| Compound | Symmetry | Case | Functional | Remark | Result |
|---|---|---|---|---|---|
| B_Nb substitutional defect in amorphous NbN | - | averaged over sites | r2SCAN | a learned potential made the glass | Bader charge on the B atom 1.67 e; atoms-in-molecules (AIM) volume of B 4.2 Å3; magnetic moment on B 0 μ_B; NN distance around B 1.47 Å |
| amorphous Ga-Zn oxide (Ga:Zn = 2:1) | - | O atom (bonded to 3 Ga and 1 Zn; 3.75 Å from the defect) at interstitial H (charge -1; as a hydroxyl; nearest metals Ga at 2.4 Å, Zn at 2.5 Å, Zn at 2.6 Å, Zn at 2.6 Å and Ga at 2.7 Å) | HSE06 on r²SCAN geometries | such values missed their lab check; a learned potential made the glass; metals trap two of the electrons; includes a lasting rearrangement of the glass | C_Q(¹⁷O) -2.59 MHz |
| monoclinic HfO2 | P21/c | Ba on Hf's site next to Nb on Hf's site, in its lowest form at each charge | r2SCAN | the pair may not be bound; the supercell may bias an open shell's anisotropy; not checked against measurements | sensitivity of the defect formation energy to biaxial tensile strain in the (001) plane, charge state -3, electron chemical potential at the VBM -489 meV/%; first derivative of the defect formation energy with respect to tensile strain, [100] uniaxial stress, q = -3, Fermi level pinned at the top of the valence band -245 meV/% |
| C-type Y2O3 | - | pair made of a germanium-for-yttrium substitution and a vacant oxygen site, charge 0, spin 1/2, on the Y site with 6 O at a mean 2.28 Å, about C1 symmetry, nucleus: Y with 5 O at 2.16 to 2.35 Å, 3.68 Å from the atom with the most spin | DD-PBE0 on HSE06 geometries | this charge is never the stable one | ∫(ρ↑ − ρ↓) dV over the atom's Voronoi cell 0.058 electrons |
| fluorinated bixbyite In2O3(111) with 3.4 bridging F per nm² | - | recoil ejection of F from the surface, 6.236 eV F recoil perpendicular to and away from the surface, site 0.32 Å below the outermost atom, 3 F–In surface bonds, cell area 1.78 nm², 0 K, one run | r²SCAN molecular dynamics | - | ΔE_pot(t = 6.89 fs) 0.69 eV; ΔE_pot(t = 14.51 fs) 2.04 eV; ΔE_pot(t = 21.87 fs) 3.11 eV; ΔE_pot(t = 32.48 fs) 4.09 eV; ΔE_pot(t = 45.39 fs) 4.65 eV; ΔE_pot(t = 57.8 fs) 4.87 eV |
| α-Al2O3 | - | chromium-for-aluminum substitution, charge -1, spin 2, about C1 symmetry, nucleus: Al with 6 O at 1.81 to 1.99 Å, 3.2 Å from the atom with the most spin | PBEsol on HSE06 geometries | - | e²qQ/h of ²⁷Al -3.26 MHz; ∫(ρ↑ − ρ↓) dV over the atom's Voronoi cell 0.004 electrons |
| adsorbate-free β-Si3N4(10-10) | - | surface N atom (bonded to 3 Si; 2.0 Å below the adsorbate-free surface's top heavy atom; N-Si 1.74 to 1.76 Å) beside intact adsorbed aniline, adsorbed at a surface density of 0.76 × 10¹⁴ per cm² | PBEsol ΔSCF on r²SCAN+rVV10 geometries | its lab check passed, but had no case like this; at best metastable, as a reacted form is lower; a bond of the surface opens | N 1s BE (vs. E_vac of the adsorbate-free surface, one-point calibration to experiment) 403.14 eV; N 1s core-level shift with respect to the substrate line -0.52 eV |
| TiF3-OSi(OH)3 + OH⁻ reaction in water (Ti–O bond breaking, Ti silicate cluster model) | - | microsolvated by 3 additional H2O, c(etchant) = 1 mol/L, bond hydrolysis | ωB97M-V/SMD//B3LYP-D4 | this method missed its lab check; includes the metal's uptake of water; the metal may hold too few waters; forms with a further bridge, which can be much lower, were left out | Gibbs free energy of association of the separated reactants into the reactant complex at 25 °C -108.6 kJ mol⁻¹; Gibbs energy of the activated complex for titanium–oxygen bond rupture minus that of the isolated reactants at 25 °C -83.9 kJ mol⁻¹; relative free energy of the product complex (PC) at 25 °C, with the sum of the isolated reactants set to zero -93.1 kJ mol⁻¹ |